First-principles data

According to r2SCAN+SOC, AsBa4Sb (P4/mmm) has an energy of formation of -1.09 eV per atom.
At the GGA-PBEsol level, Ca3Ga2Pt4Sr (C2) shows an energy of formation of -0.89 eV per atom.
According to revTPSS, Mo3S5Te (Cm) (remark: doubtful: it includes the strain energy of another functional's geometry) has an energy of formation of -0.79 eV per atom.
At the MS0 level, GeSiSn2 (C2) shows an energy of formation of 0.10 eV per atom.
At the LDA level, AlCdCuS3 (Cm) (remark: doubtful: it includes the strain energy of another functional's geometry) shows an energy of formation of -0.82 eV per atom.
According to rVV10, CGeSc2Ti (P4/mmm) (remark: doubtful: it includes the strain energy of another functional's geometry) has an energy of formation of -0.65 eV per atom.
At the r²SCAN level, FH2K3 (P-3m1) shows an energy of formation of -1.16 eV per atom.
At the GGA-PBEsol level, CaAl2S4 (I422) shows an energy of formation of -1.40 eV per atom.
At the SCAN+rVV10 level, Cu2MgSiTe4 (I-42m) shows an energy of formation of -0.28 eV per atom.
At the LDA level, As3Ga8P4Sb (P3m1) shows an energy of formation of -0.31 eV per atom.
According to rVV10, Hf2Se3TaTe3 (P3m1) has an energy of formation of -0.81 eV per atom.
At the GGA-PBEsol level, CdMg6S7 (R3m) shows an energy of formation of -1.31 eV per atom.
According to PET-OMAD-S (machine-learned potential), Al2C4Nb5Ti (P3m1) has an energy of formation of -0.65 eV per atom.
According to r²SCAN, AsB4PSb2 (Amm2) has an energy of formation of 0.12 eV per atom.
According to r²SCAN, Cu3AuInSn (P3m1) has an energy of formation of 0.08 eV per atom.
Experimentally, AlAu2 (γ) has a formation enthalpy of -104.7 kJ/mol. According to r²SCAN, MoSi2-type AlAu2 (I4/mmm) has an energy of formation of -0.31 eV per atom.
According to GGA-PBEsol, Pb4Se3SnTe2 (R3m) has an energy of formation of -0.44 eV per atom.
At the LDA level, HfNi2Si3 (P-4m2) (remark: doubtful: it includes the strain energy of another functional's geometry) shows an energy of formation of -0.53 eV per atom.
According to r²SCAN, C3MoSi2 (P63mc) has an energy of formation of 0.03 eV per atom.
According to GGA-PBEsol, Mg2NbO6Ti (R3) has an energy of formation of -2.81 eV per atom.
According to r²SCAN, CdK4P2 (R-3m) has an energy of formation of -0.47 eV per atom.
According to SevenNet-0 (machine-learned potential), As2BaO8Zr (P-3) has an energy of formation of -2.19 eV per atom.
According to GGA-PBEsol, AgAlS4Si (I-4) has an energy of formation of -0.72 eV per atom.
According to HSE06, VCu2 (Cmcm) has an energy of formation of 0.22 eV per atom.